a free-standing (10-10) film of 6 cation layers cut from wurtzite (P63mc) ZnO, 2×1 cell, with 1 × (O added as a peroxide) on each face per 34 Å² cell
functional: r²SCAN+rVV10
remark: not checked against measurements
longitudinal surface stress along the 6.46 Å edge of the surface cell (negative if compressive): -1.41 N/m
diagonal component of the surface stress tensor perpendicular to the 6.46 Å lattice vector (tension taken as positive): -0.20 N/m
magnitude of the surface stress fxy (x along the 6.46 Å cell edge): 0.01 N/m